First-principles data

crystal & space group & functional & result \\
\hline
Mn3GaO6 & Ia-3 & r2SCAN+U & maximum on-site magnetic moment 3.33 μ_B; spontaneous magnetization 0.00 T; E(lowest non-FM order) − E(FM) -15 meV per magnetic atom \\
LaCu3O6 & C2/m & r²SCAN & computed smallest direct band-gap energy E_g,dir 0.55 eV \\